Calculated properties

DFT (PBEsol) run on ZrTiN2 in #166, point defect Ti_Zr^{0}, cell size N_atoms = 32 finished: D(E) averaged from about 0.4 eV below to about 0.4 eV above EF = 0.378 states/eV per atom
PBEsol+D3 run on In2AlP3 in P3m1, (11-20) surface, 8.2 Å film finished: CBM depth below vacuum = 3.9 eV
PBE+D3 run on InAlO3 in R3c finished: mh* (harmonic average over directions) = 3.007 m_e
WC run on α-PbO2-type germania, (010) surface, 5.4 Å slab (remark: doubtful: it includes the strain energy of another functional's geometry) finished: E_surf = 1.6 J m-2